DFT results

Crystal & Space group & Case & Method & Result \\
\hline
SrMgF4 & Cmc21 & biaxial ε∥ = -1%, (001) plane & GGA-PBE & longest distance from Sr to its first shell of neighbours 2.984 Å; strain normal to the (001) plane 0.995 % \\
Sr2PdO3 & Immm & biaxial ε∥ = +3.6%, (001) plane & GGA-PBE & longest distance from Sr to its first shell of neighbours 2.801 Å; strain normal to the (001) plane -1.557 % \\
BaSrZr2O6 & Imm2 & P = 16 GPa & r²SCAN & longest distance from Sr to its first shell of neighbours 2.567 Å; change in volume -8.100 % \\
SrI2 & Pnma & uniaxial strain ∥ [100]: +0.75% & GGA-PBE & longest distance from Sr to its first shell of neighbours 3.534 Å; mean transverse strain -0.204 % \\
BaSrRu2O6 & Imm2 & biaxial ε∥ = -1.6%, (001) plane & GGA-PBE & longest distance from Sr to its first shell of neighbours 3.229 Å; strain normal to the (001) plane 1.368 % \\
BaSrTi2O6 & Amm2 & uniaxial strain ∥ [001]: -0.75% & GGA-PBE & longest distance from Sr to its first shell of neighbours 3.006 Å; mean transverse strain 0.169 % \\
BaSrZrTiO6 & Pmmm & - & GGA-PBE & longest distance from Sr to its first shell of neighbours 2.887 Å \\
Sr2BiNbO6 & Pmm2 & P = 4 GPa & GGA-PBEsol & longest distance from Sr to its first shell of neighbours 2.501 Å; change in volume -5.853 % \\
Sr6Ru2ZnO12 & C2/m & biaxial ε∥ = +2.4%, (001) plane & GGA-PBEsol & longest distance from Sr to its first shell of neighbours 2.958 Å; strain normal to the (001) plane -1.774 % \\
Sr3CdFe2O6 & C2/m & -1.6% biaxial strain in the (100) plane & GGA-PBE & longest distance from Sr to its first shell of neighbours 2.743 Å; strain normal to the (100) plane 1.291 % \\
Sr2Tl2NP & Pmmm & at 2 GPa & r²SCAN & longest distance from Sr to its first shell of neighbours 3.263 Å; change in volume -4.872 % \\
Sr2HfRuO6 & C2/m & -2% biaxial strain in the (001) plane & GGA-PBE & longest distance from Sr to its first shell of neighbours 3.202 Å; strain normal to the (001) plane 1.871 % \\
Sr2InTaO6 & C2/m & biaxial ε∥ = +1%, (100) plane & GGA-PBE & longest distance from Sr to its first shell of neighbours 2.651 Å; strain normal to the (100) plane -0.730 % \\
orthorhombic SrZrO3 & Pnma & uniaxial strain ∥ [010]: -1% & r²SCAN & longest distance from Sr to its first shell of neighbours 2.912 Å; mean transverse strain 0.246 % \\
Sr3Ge2As4 & P21/c & biaxial ε∥ = +2%, (001) plane & GGA-PBEsol & longest distance from Sr to its first shell of neighbours 3.730 Å; strain normal to the (001) plane -1.746 % \\
CsSrBr3 & P1 & P = 4 GPa & GGA-PBE & longest distance from Sr to its first shell of neighbours 2.854 Å; change in volume -15.02 % \\
SrRuO3 & Imma & biaxial ε∥ = -3%, (001) plane & GGA-PBEsol & longest distance from Sr to its first shell of neighbours 2.518 Å; strain normal to the (001) plane 2.639 % \\
SrAl2HfO6 & Imm2 & biaxial ε∥ = +0.8%, (001) plane & GGA-PBE & longest distance from Sr to its first shell of neighbours 2.522 Å; strain normal to the (001) plane -0.433 % \\
K2Sr8Si3S5 & Fmm2 & at 0.5 GPa & r²SCAN & longest distance from Sr to its first shell of neighbours 3.182 Å; change in volume -2.014 % \\